tetragonal MoRh (space group P4/mmm, tetragonal) was studied in LAK, where its D(E) averaged from about 0.2 eV below to about 0.2 eV above EF equals 0.477 states/eV per atom and its mean magnitude of the group velocity on the Fermi surface equals 7.727 10⁵ m/s.